Simulation summary

Task: estimate the DFT (r2SCAN) result for GaMnCuSe3 (Cm).
Answer: RMS atomic displacement (Ga, a axis, 298 K) 0.107 angstrom, b-axis RMS displacement of Ga at 298 K 0.107 angstrom, root mean square atomic displacement (Ga, ∥ c, 298 K) 0.111 angstrom, RMS atomic displacement (Se, a axis, 298 K) 0.105 angstrom, b-axis RMS displacement of Se at 298 K 0.109 angstrom and root mean square atomic displacement (Se, ∥ c, 298 K) 0.108 angstrom

Task: estimate the r²SCAN with spin–orbit coupling result for ZnNi9Ti2 (P4/mmm).
Answer: μ_orb of Ti (spins ∥ c) -0.002 μ_B and Ti orbital magnetic moment (spin quantization axis along a) -0.001 μ_B

Task: estimate the r²SCAN with spin–orbit coupling result for holes in BiYCaSrO6 (P-1).
Answer: maximum power factor divided by relaxation time at 300 K 15 ×10¹⁰ W/(m K² s), maximum power factor divided by relaxation time at 600 K 22 ×10¹⁰ W/(m K² s) and maximum power factor divided by relaxation time at 900 K 24 ×10¹⁰ W/(m K² s)

Task: estimate the DFT (r2SCAN) result for PdRh2Ba8 (C2/m).
Answer: N(E_F) 0.65 per eV per atom and bare Sommerfeld coefficient 16.8 mJ/(mol K²)

Q: What does DFT (r2SCAN) give for Pd4Pt3Ag (C2/m)?
A: The V_zz at the Ag nucleus is 0.58 ×10²¹ V/m².

Task: estimate the r²SCAN with spin–orbit coupling result for RuTi3Se6 (R-3).
Answer: μ_orb of Ru (spins ∥ c) 0.012 μ_B and Ru orbital magnetic moment (spin quantization axis along a) 0.006 μ_B

Task: estimate the r²SCAN with HSE06 band edges result for Sc_Mg in Pt3Mg2O8 (C2/m) (in equilibrium with the phases into which the crystal would decompose).
Answer: ΔE_f(q = +1) with the Fermi energy at the VBM -0.03 eV

Q: What does DFT (r2SCAN) give for Al3Ir2Sr (Cmcm)?
A: The V_zz at the Ir nucleus is -31.4 ×10²¹ V/m² and the EFG asymmetry parameter η at the Ir site is 0.04.